[r2SCAN] V6Cr5Ir [Immm, no. 71]: electronic density of states N(EF) with SO coupling = 0.58 per eV per atom, spin-orbit-corrected cohesive energy E_coh = 4.47 eV per atom
[r2SCAN] Ir2PdAl8 [Immm, no. 71], 193Ir Mössbauer spectrum: Ir Mössbauer shift δ (w.r.t. Ir metal) = 0.68 mm/s
[r2SCAN+rVV10] CsCu2ICl2 [P21/m]: stiffness coefficient c11 = 25.2 GPa, stiffness coefficient c12 = 18.3 GPa, stiffness coefficient c13 = 14.3 GPa, stiffness coefficient c22 = 30.3 GPa, stiffness coefficient c23 = 18.8 GPa, stiffness coefficient c33 = 22.5 GPa
[r2SCAN] Ca4IrAu [C2/c, no. 15]: stiffness coefficient c46 = 4.2 GPa
[r2SCAN] Ta4NbW3 [Pmmm, no. 47]: mean Bader atomic volume of tantalum = 15.6 Å³, mean Bader atomic volume of niobium = 16.1 Å³, mean Bader atomic volume of tungsten = 19.4 Å³
[r2SCAN] YAu8Ga2 [C2/m]: average Y Bader charge = 1.90 e, average Au Bader charge = -0.41 e, average Ga Bader charge = 0.68 e
[r2SCAN] FeGe3 [P-1]: average Fe Bader charge = -0.07 e, average Ge Bader charge = 0.02 e
[r2SCAN] YAu6In [Pmm2]: calculated E_gap = 0.00 eV
[r2SCAN] La2IrSi2 [C2/m, no. 12]: average La Bader charge = 1.46 e, average Ir Bader charge = -1.72 e, average Si Bader charge = -0.60 e
[r2SCAN+rVV10] K3Cu3Ta2S8 [C2/c, no. 15]: electron band mass = 3.90 m₀
[r2SCAN+U] Ba3FeSb2O9 [C2/m, no. 12]: (ρλ)_max (worst transport axis) = 494 ×10⁻¹⁶ Ω m²
[r2SCAN] Ti3MnPd2Al3 [P-62m, no. 189]: magnetisation μ0M = 0.063 T, degree of spin polarisation at the Fermi energy = 46 %
[r2SCAN+U] FeSO3 [R-3]: stiffness coefficient c11 = 119 GPa, stiffness coefficient c12 = 55.8 GPa, stiffness coefficient c13 = 57.8 GPa, stiffness coefficient c33 = 108 GPa, stiffness coefficient c44 = 35.4 GPa, stiffness coefficient c14 = -11.1 GPa
[r2SCAN] Sm2Bi2Ti3O12 [I4/mmm, no. 139]: Vzz at the Bi nucleus = -27.0 ×10²¹ V/m², (Vxx − Vyy)/Vzz at the Bi site = 0.00, absolute value of the nuclear quadrupole coupling constant of bismuth = 275 MHz, frequency of the uppermost Bi NQR line = 45.8 MHz
[r2SCAN+rVV10] ThSiTe [I4/mmm] (remark: metallic, and in good metals electrons carry most of the heat): Pugh's ratio B/G = 1.69, speed of longitudinal sound waves = 4.23 km s⁻¹, speed of sound (transverse waves) = 2.43 km s⁻¹, mean sound speed = 2.70 km s⁻¹, Debye temperature (ΘD) = 270 K, minimum lattice thermal conductivity = 0.57 W/(m K)
[r2SCAN+rVV10] NaLi2AsBr6 [R3]: energy spacing of the two uppermost valence bands = 0.35 eV